Simulation summary

formula & space group & case & functional & remark & result \\
\hline
IrSi & Pnma & MnP-type structure, axes b < a < c, in shear on (001) along [010], other stresses relaxed & RPBE & not checked against measurements & shear strain (engineering) at peak stress 12.2 % \\
breaking of the Ge-O bond in a cluster model of GeO$_2$, Ge(OH)$_3$-OGe(OH)$_3$, on reaction with H$_3$PO$_4$ in the aqueous phase & - & 1 M etchant, 4 more waters treated explicitly, associative channel & PBE0-D3(BJ)/SMD//B3LYP-D4 & this method missed its lab check & activation free energy at 25 °C (largest rise from the reactants or any earlier minimum) 29.8 kJ/mol; log10 of the Eyring rate constant per bond (s⁻¹) at 25 °C and 1 M etchant 7.6 \\
gaseous Sn(iPr)(NMe2) & - & name: (dimethylamido)(isopropyl)tin & CCSD(T)//ωB97X-D3(BJ) & not checked against measurements & vertical IP 7.65 eV; adiabatic IE 7.31 eV; vertical electron affinity (VEA) 0.30 eV; EA_ad 0.57 eV; vertical photodetachment energy of the anion 0.83 eV \\
amorphous 4:1:1 indium-gallium-zinc oxide & - & O atom (bonded to 4 In at 2.15 to 2.25 Å), defect-free, melt-quenched sample 7 & r2SCAN & such values missed their lab check; a learned potential made the glass & nuclear quadrupole coupling constant C_Q of ¹⁷O 2.65 MHz; electric-field-gradient (EFG) asymmetry η 0.67 \\
amorphous HfF4 & - & ligand transfer F* + Ga(CH3)3 → CH3* + GaF(CH3)2, which hands CH3 to a top Hf atom (originally bonded to 6 F), 1.39 nm² cell & ωB97M-V//r2SCAN+rVV10 & not checked against measurements; one site of one small amorphous model & energy of the most stable bound state found, relative to the separated reactants -1.11 eV; energy of the separated products relative to the most strongly bound state found 2.09 eV \\
SiO$_2$(101) (α-cristobalite, 4.9 single silanols/nm²) & - & band of the antisymmetric Si-O stretch of O bonded to two Si and Y (one mode per cell) at the reacting site after the step Y-O-H* + HfCl4 → Y-O-HfCl3* + HCl (earlier: YCp3 binds at O-H and loses Cp as CpH, then H2O replaces the grafted group's Cp with OH, releasing CpH (twice)), simulation cell of 1.6 nm² & r2SCAN+rVV10 & such values missed their lab check in r2SCAN+rVV10; one OH had gained or lost an atom beforehand, which the equation doesn't show; the product may have lower forms & harmonic frequency 1046 cm-1; harmonic frequency ω of the deuterated analog (D for H) 1044 cm-1 \\
HCN(ads) on NbSi$_2$(10$\bar{1}$2) with Si termination and a precoverage of 3.9 Si/nm² & - & A = 1.53 nm² & rev-vdW-DF2 & this method missed its lab check on clean surfaces; the search may have missed a lower arrangement of the layer & energy of adsorption (negative = exothermic) -1.59 eV \\
Rh(NH$_3$)$_4$(H$_2$O)$_2$³⁺ (aq) & - & S = 0 state in an octahedral environment & B3LYP-D4/C-PCM with no outer waters & - & length of the O–H bond to the most positive H atom 0.973 angstrom; ZPE 556.2 kJ/mol; CN(Rh) 6 \\
alpha-Al$_2$O$_3$ & - & Zr$_{\mathrm{Al}}$–C$_{\mathrm{Al}}$ complex, charge +1, spin 1/2, about C3 symmetry, nucleus: Al with 6 O at 1.77 to 2.21 Å, 3.0 Å from the atom with the most spin, mean of 3 alike & r2SCAN on HSE06 geometries & this charge is never the stable one; the isotropic part lacks core polarization & ²⁷Al isotropic hyperfine coupling constant 6.73 MHz; ²⁷Al anisotropic hyperfine constant b (A∥ = a + 2b) 1.13 MHz \\
the reaction Co(tmeda)Cl2* + Si* → Co(tmeda)Cl* + SiCl* on Si-terminated CoSi2(111) & - & tmeda: tetramethylethylenediamine & harmonic transition-state theory on optB88-vdW//rev-vdW-DF2 & the same calculation in rev-vdW-DF2 missed its lab check on barriers; the barrier may be too low, as DFT didn't follow the whole path; a lower minimum lies just before the saddle & log10 of the forward rate coefficient in s⁻¹ per surface site at 200 °C, for unit coverages of the reactants 11.8; log10 of the forward rate coefficient in s⁻¹ per surface site at 300 °C, for unit coverages of the reactants 11.7; log10 of the forward rate coefficient in s⁻¹ per surface site at 400 °C, for unit coverages of the reactants 11.6 \\
Al$_2$O$_3$ film on (0001)-oriented 4H-SiC & - & O atom (bonded to 3 Al at 1.90 to 1.93 Å; 2.5 Å from the defect's centre; 2.1 Å into the amorphous Al2O3 from the interface at the C face (000-1) of 4H-SiC) at an O vacancy (charge 0; 2.1 Å into the amorphous Al2O3 from the interface at the C face (000-1) of 4H-SiC) in a stack & HSE06 & one small model of the interface & net charge on O from ground-state IAO population analysis -0.87 e \\
cubic SrTiO3 & Pm-3m & Bi on Ti's site & DD-RSH-CAM & this charge state isn't settled & nearest-neighbour Bi–O distance, charge state +1 2.02 angstrom; displacement of Bi from the lattice site in charge state +1 0.00 angstrom; nearest-neighbour Bi–O distance, charge state -1 2.18 angstrom; displacement of Bi from the lattice site in charge state -1 0.03 angstrom \\
HfO$_2$($\bar{1}$11) (monoclinic, fluorinated, F coverage 18.3 nm⁻²) & - & surface F atom (bonded to 2 Hf; 0.3 Å below the adsorbate-free surface's top heavy atom; one of 2 alike) beside intact adsorbed MgCp2, areal coverage of 0.76 per square nanometer & r2SCAN ΔSCF on r2SCAN+rVV10 geometries & its lab check passed, but had no case like this; the surface is metastable, as it has a lower form; partly dissociated, with a bond stretched by over 18%; a bond of the surface opens & E$_B$(F 1s) (adsorbate-free surface E$_{vac}$ = 0, calibrated to one experimental line) 692.09 eV \\
c-In$_2$O$_3$ & - & Si$_{\mathrm{In}}$–Mo$_{\mathrm{In}}$ complex, charge +2, spin 1, on the In site with 6 O at a mean 2.19 Å and the In site with 6 O at a mean 2.19 Å, about C1 symmetry, nucleus: Mo with 6 O at 1.92 to 2.27 Å, part of the defect and with the most spin & PBEsol on HSE06 geometries & transition-metal guests' couplings missed their lab check; the orbital term is left out, and may be large & isotropic hyperfine coupling constant a$_{iso}$ of ⁹⁵Mo 34.5 MHz; molybdenum-95 axial hyperfine coupling b (A∥ = a + 2b) -8.15 MHz \\
third transition state for H$_3$PO$_4$-assisted hydrolysis of the Si–N bond in the silicon nitride cluster model Si(NH$_2$)$_3$-NHSiH$_3$ in aqueous solution & - & 3 further explicit waters, etchant at 1 mol/L, associative path; at this point: H transfer & B3LYP-D4/C-PCM & - & internuclear distance of the scissile Si–N bond to the leaving group 1.804 angstrom; imaginary-mode frequency ν$_i$ (magnitude) 982 cm-1 \\
wurtzite AlN & P63mc & C on N's site next to Sc on Al's site, charge +3, atom: Al with 4 N at 1.81 to 2.34 Å and 1 C at 2.00 Å, 2.0 Å from the defect & HSE06 ΔSCF on r2SCAN geometries & such values missed their lab check, which had only other elements; an unsure alignment & Al 2p core-level binding energy shift from the defect-free crystal 1.67 eV \\
interstitial B atom near the interface of a Si$_4$O$_5$N$_2$ layer on Si(001) & - & 0.5 Å into the amorphous Si4O5N2 from interface 2, bonded to 1 O + 2 Si at charge +1, bonded to 1 N + 1 O + 1 Si at charge -1 & HSE06 & one site in one model; a metastable level; includes a wider rearrangement of the stack; this method missed its lab check; includes rebonding & vertical transition level relative to the Si valence band maximum, q = -1 → 0 0.01 eV; structural relaxation energy after vertical charging, q = -1 to q = 0 0.94 eV; ΔQ (0/-1) 5.8 amu^½ Å \\
SiHCl2 adsorbed on Ni-terminated δ-Ni2Si(100) (axes b < a < c) precovered with 5.7 CO per nm² & - & 1.05 nm² cell & RPBE//rev-vdW-DF2 & the same calculation in rev-vdW-DF2 missed its lab check on clean surfaces; the layer rearranges into a higher form than its reference, and a lower one may exist & formation energy E$_f$ with respect to gaseous HCl, SiH$_4$ and H$_2$ -1.48 eV; change in adsorbate binding energy from the clean surface (positive = weakened, negative = strengthened) 0.85 eV \\
Si0.5Ge0.5(100)-(2×1), with one H on each dimer atom, then modified (added O: 13.1 per nm²) & - & recoil ejection of SiO from the surface, kick along the outward normal to the group SiO as a whole with ligands that it shared with its neighbours, which has 3 Si-O and 1 O-Si bonds to the surface and whose Si lies 4.83 Å below the highest atom, 1.22 nm² cell at 0 K, one trajectory after a recoil of 22.4 eV & r2SCAN molecular dynamics & - & backward pull on the SiO unit 64.47 fs into the trajectory 3.15 eV/Å; backward pull on the SiO unit 81.25 fs into the trajectory 1.71 eV/Å; backward pull on the SiO unit 103.75 fs into the trajectory 0.33 eV/Å; backward pull on the SiO unit 129.25 fs into the trajectory 0.48 eV/Å; backward pull on the SiO unit 159.11 fs into the trajectory -0.37 eV/Å; backward pull on the SiO unit 191.71 fs into the trajectory 0.04 eV/Å \\
diamond cubic Si & Fd-3m & Zn on Si's site next to interstitial C, net spin 0 μB at charge 0 and 1 μB at charge -1, in a metastable form at charge 0 & HSE06 & the same atoms are lower as another defect; such values missed their lab check & relaxation energy in charge state 0, from the equilibrium geometry of charge state -1 0.07 eV; Huang–Rhys factor on the q = 0 potential energy surface, starting from the q = -1 structure 2.7; effective mode energy in charge state 0, one-dimensional 0/-1 configuration coordinate 26 meV; relaxation energy in charge state -1, from the equilibrium geometry of charge state 0 0.07 eV; Huang–Rhys factor on the q = -1 potential energy surface, starting from the q = 0 structure 2.8; effective mode energy in charge state -1, one-dimensional 0/-1 configuration coordinate 25 meV \\
OsAl & Pm-3m & Fe migration by the vacancy mechanism, on Os's site, paired with a vacancy of Os & RPBE on r2SCAN geometries & not checked against measurements & binding energy of the solute–vacancy pair (positive values mean binding) 0.09 eV \\
the reaction Ir(C2H4)2(Cp)* → Ir(C2H4)(Cp)* + C2H4* on Ir(211) precovered with 7.7 O per nm² & - & 1.82 nm² cell & RPBE//rev-vdW-DF2 & - & activation energy (E$_a$) relative to the adsorbed reactant state 0.80 eV; transition-state energy relative to the gas-phase reactant 0.57 eV \\
amorphous In-Zn-O with In:Zn = 2:1 & - & H atom (neighbours In at 1.86 Å (which has 5 O), Zn at 2.14 Å (4 O); nearest O at 2.62 and 2.85 Å) at an O vacancy holding one H (charge +1; as H on metal; the missing O was bonded to 2 In and 2 Zn; nearest metals Zn at 2.2 Å, Zn at 2.3 Å, In at 2.3 Å, In at 2.6 Å and In at 3.0 Å) & LAK on r2SCAN geometries & such values missed their lab check, which had only other elements; a learned potential made the glass & ²H quadrupole coupling C_Q (eQV_zz/h) 0.042 MHz; electric-field-gradient (EFG) asymmetry η 0.06 \\
a-InGaZnO$_4$ (cooling rate 270 K/ps) & - & In atom (bonded to 6 O; 3.93 Å from the defect) at an O vacancy with one H 4.0 Å away (charge +1; as H on metal; the missing O was bonded to 1 In and 2 Zn; the metals nearest to the vacant site are Zn at 1.8 Å, In at 2.2 Å, Zn at 2.3 Å, In at 2.8 Å and Ga at 3.1 Å) & LAK on r2SCAN geometries & such values missed their lab check, which had only other elements; a learned potential made the glass; includes a lasting rearrangement of the glass & C_Q(¹¹⁵In) -211 MHz \\
transition state for the gas-phase protolysis reaction SiBr$_4$ + CH$_3$CH(CH$_3$)OH → SiBr$_3$OCH(CH$_3$)$_2$ + HBr & - & on the singlet potential energy surface & ωB97X-D3(BJ) & - & bond-forming H···Br distance 1.87 angstrom; Mayer bond order of the developing hydrogen–bromine bond 0.37 \\
rutile SnO2 & P42/mnm & Mn on Sn's site, charge +1, spin 2, about C2v symmetry, nucleus: O with 1 Mn at 2.05 Å and 2 Sn at 2.25 Å, 2.05 Å from the atom with the most spin & HSE06 & - & ¹⁷O isotropic hyperfine coupling constant -13.5 MHz; A$_{dip}$(¹⁷O) (A∥ = A$_{iso}$ + 2A_dip) -32.0 MHz; electric quadrupole interaction constant eQV_zz/h of O-17 -12.1 MHz; EFG asymmetry (V$_{xx}$ − V$_{yy}$)/V$_{zz}$ 0.26; net unpaired spin inside the atomic Voronoi polyhedron 0.858 electrons; s-projected spin magnetization within the atom's PAW sphere 0.013 electrons \\
gaseous POBr3 & - & name: tribromooxophosphorus & binary-encounter-Bethe (BEB) theory on Hartree-Fock orbitals with an ωB97M-V threshold & this method missed its lab check & maximum total electron-impact ionization cross section 14.5 Å² \\
monoclinic Ga$_2$O$_3$ & - & Ca$_{\mathrm{Ga}}$–Be$_{\mathrm{Ga}}$ complex, charge -1, spin 1/2, on the Ga site with 4 O at a mean 1.84 Å and the Ga site with 6 O at a mean 2.00 Å, about C1 symmetry, nucleus: Ga with 6 O at 1.92 to 2.08 Å, 4.0 Å from the atom with the most spin & PBEsol on HSE06 geometries & the isotropic part lacks core polarization & isotropic hf interaction constant a of ⁶⁹Ga -17.2 MHz; axial hyperfine coupling constant b of ⁶⁹Ga (with A∥ = a + 2b) 1.02 MHz \\
gaseous NbI3 & - & name: niobium triiodide & G0W0@ωB97X-D3(BJ)//ωB97X-D3(BJ) & not checked against measurements & E$_B$ of occupied level 13 (numbered from the HOMO, degenerate levels grouped) 21.3 eV \\
GaN & - & N$_{\mathrm{i}}$–Al$_{\mathrm{Ga}}$ complex, charge +1, Cs symmetry, local vibrational mode: the 3rd highest of 6 & PBEsol at r2SCAN's lattice & may lie within the host's longitudinal optical band & harmonic vibrational frequency 735 cm-1 \\
clean Rh(111) surface & - & N atom (in C2H6N; bonded to 2 C, and to 2 Rh of the surface) of the adsorbed product of the step SiMe3(NMe2) → SiMe3* + NMe2*, areal coverage of 1.01 per square nanometer & r2SCAN on r2SCAN+rVV10 geometries & the product may have lower forms & atoms-in-molecules (AIM) charge on N in the ground state -1.02 e; Bader charge of N with the core hole (hole charge included) -1.10 e; screening electrons gained by the adsorbate with the core hole (Bader count, which overstates charge transfer) 0.77 \\
amorphous 1:4:1 indium-gallium-zinc oxide & - & O atom (neighbours Ga at 1.82 Å (which has 4 O), Ga at 1.84 Å (4 O), Ga at 2.11 Å (5 O)), quenched sample no. 2, free of defects, convolved with a 1 eV broadening function, energies calibrated on the observed peak of ZnO & r2SCAN with half a core hole & such values missed their lab check; a learned potential made the glass & O K-edge onset energy (σ = 0.25 Mb) 532.54 eV; O K-edge XAS centroid (528–548 eV) 538.98 eV; position of the 1st of 2 absorption peaks at the O K edge 534.5 eV; photon energy of O K-edge absorption peak 2 of 2 538.0 eV \\